[DFT (r2SCAN)] Ca1 Li1 [P4/mmm] (remark: doubtful: it includes the strain energy of another functional's geometry): mixing energy relative to Ca and Li in the Fm-3m structure = 3.893 meV per atom
[PET-OMAD-S (machine-learned potential)] Li3Ca [Pm-3m] (remark: doubtful: the cell and its end members may not have kept one structure): mixing energy relative to Ca and Li in the Fm-3m structure = 56.90 meV per atom